Computed values

At the r2SCAN+U level, LiFeGe2O6 [C2/c] shows a calculated least direct gap of 3.06 eV. According to r2SCAN+rVV10 with the gap of HSE06, with independent particles, In3GaSb4 [P-43m] has a film's extinction coefficient k at 193 nm of 2.30 and a film's refractive index n at 193 nm of 0.85. At the r2SCAN+U level, MnCrTi(PO4)3 [R3c] shows a bulk modulus of 147 GPa. At the DFT (r2SCAN) level, the HoMn2(10-10) surface [P63/mmc] shows a surface energy of 1.32 J/m2. According to r2SCAN+rVV10, Cs(H2SeO3)(HSeO3) [P1] has a volume of 13.6 Å³/atom. According to DFT (r2SCAN), the Sm(331) surface [Fm-3m] has a surface energy of 1.02 J/m2. In the lab, Sc2O3 (Ia-3) shows a static permittivity of 14.5. At the PBE0 level, Sc2O3 [R-3c] shows a static permittivity of 17.7. According to DFT (r2SCAN), the (111) surface of YbTl3 [Pm-3m] has a work function of 3.62 eV.